Calculated properties

## the reaction cyclo[CCH2CH(O)CHCHCH]* → cyclo[CCHCH(O)CHCHCH]* + H* on Mo(110)
rev-vdW-DF2 results
remark: this method missed its lab check
activation barrier from the adsorbed reactant: 0.46 eV

## reaction Ru(Me-amd)2* → Ru(CH3NC(CH3)NCH2)(Me-amd)* + H* on Ru(10-11), Me-amd: N,N'-dimethylacetamidinate
optB88-vdW//rev-vdW-DF2 results
remark: the same calculation in rev-vdW-DF2 missed its lab check
activation barrier from the adsorbed reactant: 0.75 eV